{"compound": "InGaN2", "space_group": "Pmc21", "method": "r2SCAN", "vibrational free energy (50 K) [meV/atom]": 69, "vibrational free energy (100 K) [meV/atom]": 68, "vibrational free energy (200 K) [meV/atom]": 58, "vibrational free energy (298 K) [meV/atom]": 42, "vibrational free energy (600 K) [meV/atom]": -43, "vibrational free energy (1000 K) [meV/atom]": -211}
{"compound": "MnMgSiO4", "space_group": "No. 62", "method": "r2SCAN+U", "vibrational free energy (50 K) [meV/atom]": 81, "vibrational free energy (100 K) [meV/atom]": 80, "vibrational free energy (200 K) [meV/atom]": 74, "vibrational free energy (298 K) [meV/atom]": 61, "vibrational free energy (600 K) [meV/atom]": -12, "vibrational free energy (1000 K) [meV/atom]": -162}
{"compound": "Fe2SeS3", "space_group": "No. 6", "method": "r2SCAN", "elastic constant (C46) [GPa]": -1.3}
{"compound": "cesium gold fluoride CsAu2F7", "space_group": "No. 15", "system": "mobile holes (h⁺)", "method": "r2SCAN + SOC", "remark": "The holes are so heavy that they may hop rather than move in bands, which the calculation assumes", "Seebeck coefficient at 600 K (doping 1e+18 per cm³) [μV/K]": 783, "Seebeck coefficient at 600 K (doping 1e+19 per cm³) [μV/K]": 585, "Seebeck coefficient at 600 K (doping 1e+20 per cm³) [μV/K]": 386, "Seebeck coefficient at 600 K (doping 1e+21 per cm³) [μV/K]": 188}
{"compound": "scandium rhodium silicide ScRhSi2", "space_group": "No. 62", "method": "r2SCAN", "percent change of axes for 1 percent of volume (a)": 0.33, "percent change of axes for 1 percent of volume (b)": 0.35, "percent change of axes for 1 percent of volume (c)": 0.32}
{"compound": "SnSe2O6", "space_group": "No. 14", "method": "r2SCAN", "vibrational free energy (50 K) [meV/atom]": 69, "vibrational free energy (100 K) [meV/atom]": 66, "vibrational free energy (200 K) [meV/atom]": 55, "vibrational free energy (298 K) [meV/atom]": 36, "vibrational free energy (600 K) [meV/atom]": -57, "vibrational free energy (1000 K) [meV/atom]": -234}
{"compound": "Sn2Na3ClF6", "space_group": "No. 167", "method": "r2SCAN", "mean phonon frequency (Na) [cm-1]": 194, "mean phonon frequency (Sn) [cm-1]": 121, "mean phonon frequency (Cl) [cm-1]": 102, "mean phonon frequency (F) [cm-1]": 259}
{"compound": "sulvanite-type VCu3Se4", "method": "r2SCAN", "rms displacement along one axis at 0 K (Cu) [Å]": 0.049, "rms displacement along one axis at 0 K (V) [Å]": 0.039, "rms displacement along one axis at 0 K (Se) [Å]": 0.042}